Calculated properties

Within PET-OMAD-S (machine-learned potential), Pt3Cu5 (R-3m) is found to have a stiffness matrix element C44 of 57.30 GPa, a ν_VRH of 0.335, a polycrystalline longitudinal sound velocity of 4.423 km s⁻¹, a polycrystalline transverse sound velocity of 2.202 km s⁻¹ and an elastic-constant Debye temperature T_D of 313.4 K.